Calculated properties

We ran PET-OMat-S (machine-learned potential) on ordered W0.5Mo0.5N [P63/mmc] (-1.5% biaxial strain in the (0001) plane) and found that its E(ε) − E(0) is 11.03 meV/atom and its average in-plane stress (σxx + σyy)/2 (tensile > 0) is -11.80 GPa.